The reaction O-H* + HfCl4 → O-HfCl3* + HCl on α-cristobalite SiO2(101) with 4.9 single silanols per nm² (1.63 nm² cell, gas at 10 Pa) was studied in transition-state theory on r2SCAN+rVV10 (remark: this method missed its lab check on sticking probabilities; a higher saddle may lie on the way), where its Arrhenius activation energy referenced to the adsorbed state at 250 °C equals 0.28 eV, its log10(ν / s⁻¹) of the reaction out of the adsorbed state at 250 °C equals 12.9, its base-10 logarithm of the unimolecular rate constant from the adsorbed state in s⁻¹ at 250 °C equals 10.1, its log kb (base 10, backward reaction, s⁻¹) at 250 °C equals 12.2 and its log10 γ (γ = reaction probability per collision) at 250 °C equals 0.0.